| Compound | Space group | Case | Method | Remark | Result |
|---|---|---|---|---|---|
| CHNH2* → NH2* + CH* on Al/Co-terminated CoAl(110) | - | - | RPBE//rev-vdW-DF2 | not checked against measurements | surface reaction energy ΔE, each adsorbate in its own cell -0.58 eV |
| aqueous cleavage of the Si-O bond of Si(CH=CH2)(OH)2-OSiH3 (a cluster model of a low-k film or a silane's monolayer) by HF | - | 3 extra explicit H2O, [etchant] = 1 M, associative pathway | r2SCAN-D4/SMD//B3LYP-D4 | this method missed its lab check | ΔG of the reactant complex vs. separated reactants (25 °C) 10.9 kJ mol⁻¹; ΔG(separated reactants → TS1) for Si-F formation with 2 H transfers at 25 °C 43.2 kJ mol⁻¹; G(first intermediate, adduct) − G(separated reactants) at 25 °C 40.6 kJ mol⁻¹; Gibbs free energy change from the separated reactants to the second intermediate, an adduct, at 25 °C 41.9 kJ mol⁻¹; ΔG of the product complex vs. separated reactants (25 °C) 6.6 kJ mol⁻¹ |
| regular O atom near the a-SiO2/a-InGaZnO4 interface (model 2) | - | 0.5 Å into the amorphous SiO2 from interface 2, total charge +1, reaction: O-H → H on another O, sought towards the channel's middle | HISS | one path at one site in one model; not checked against measurements | reverse activation energy 0.13 eV |
| gaseous InMe(OiPr)⁺ | - | singlet, cation of: isopropoxo(methyl)indium | ωB97X-D3(BJ) | - | charge on the In atom from Hirshfeld population analysis (HPA) 0.95 e; total Hirshfeld charge of the methyl group 0.07 e; OiPr Hirshfeld charge -0.03 e |
| the gas-phase addition MoOF4 + NH3 → Mo(NH2)(OH)F4 | - | - | ωB97X-D3(BJ) | - | H···N distance for the cleaved bond in the product 3.70 Å; Mayer bond index for the cleaved H-N bond in the product 0.00; length of the newly formed Mo–N bond in the product 1.91 Å; MBO of the newly formed Mo–N bond in the product 1.34; length of the newly formed H–O bond in the product 0.97 Å; MBO of the newly formed H–O bond in the product 0.92 |
| the gas-phase ligand exchange Al(CH3)2Cl + AlCl3 → Al(CH3)Cl2 + Al(CH3)Cl2 | - | - | PBE0-D3(BJ)//ωB97X-D3(BJ) | not checked against measurements | enthalpy of reaction at 298 K -18.9 kJ mol⁻¹ |
| Si27C18O45H54 model of organosilicate glass (SiCOH) with a methyl-to-silicon ratio of 2:3 | - | one Ar atom, diffusion bottleneck in a single cell, its center 1.77 Å from the closest atom of the guest-free glass, closest contact d(Ar–H) = 2.46 Å | PBE0-D3(BJ) on r2SCAN+rVV10 geometries | not checked against measurements; the glass is a bond-switching model; what the saddle joins is unconfirmed; the top is approximate, as no saddle converged | bottleneck energy of the easiest permeation path through the glass, relative to the permeant in vacuum 0.19 eV; overall diffusion barrier along the optimal minimum-energy path (MEP) through the glass, referenced to the lowest-energy site 0.37 eV |
| copper | #225 | Mn_Cu-C_i pair, separated by 3.08 Å, 3 host atoms adjacent to both, 6 Cu around C, 108-site supercell | r²SCAN | not checked against measurements | Eb (positive if bound) 0.039 eV |
| otherwise clean Si(001)-2×1 with one P atom in the nearest like top site not bonded to the site | - | reaction SiH2* → SiH* + H* (decomposition of an adsorbed fragment; the group's H moves to a surface Si atom that is bonded to its site) bridging neighbouring atoms of two dimers in one row (Si and Si), 2.36 nm² surface cell | r2SCAN+rVV10 | a structure isn't fully relaxed | bond distance of the new H-Si bond in the product state 1.49 Å |
| interstitial H near the interface of amorphous Al2O3 on amorphous SiO2 | - | 3.6 Å into the amorphous SiO2 from interface 2, bonded to 1 O at charge +1, bonded to 1 Si at charge -1 | HSE06 | one site in one model | total spin magnetization in charge state +1 0.00 μB; d(H–O), shortest bond of the H atom, q = +1 0.968 Å; intrinsic atomic orbital (IAO) partial charge of H in charge state +1 0.46 e |
| gaseous Nb(NEt2)⁺ | - | quartet, rearranged, cation of: (diethylamido)niobium | ωB97X-D3(BJ) | - | distance between Nb and N 1.890 Å |
| Dy-substituted polar orthorhombic HfO2 with Dy on 18.8% of cation sites and 4.69% of the O sites vacant to compensate it | - | unstressed, one Hf26Dy6O61 special quasi-random structure, single-domain, long axis labelled 1, positive 3 along the polarization relative to the fluorite parent phase | PBEsol | not checked against measurements; the polar phase is strongly distorted | piezoelectric tensor element e33 -0.10 C m⁻²; piezoelectric tensor element e31 0.79 C m⁻²; piezoelectric tensor element e32 0.11 C m⁻²; piezoelectric tensor element e15 0.29 C m⁻²; piezoelectric tensor element e24 0.69 C m⁻² |